The point defect Ir_{Al} in B8 aluminum phosphide (4.17% Ir substitution) was studied in SCAN+rVV10, where its DOS near EF (about ±0.4 eV) equals 0.127 states/eV per atom.

Within SOGGA, the point defect Sb_{Ge} in Ni5Ge3 (No. 193) (sublattice concentration 1/12) is found to have a DOS near EF (about ±0.4 eV) of 0.437 states/eV per atom.

Within r²SCAN-L, the point defect Ni_{Nb} in 1T-niobium disulfide (sublattice concentration 1/9) (remark: doubtful: it includes the strain energy of another functional's geometry) is found to have a substitutional energy of 2.83 eV.

Cu4ScInAl2Se8 (No. 38) was studied in r²SCAN, where its average nearest-neighbor distance around In (CN = 4) equals 2.620 angstrom.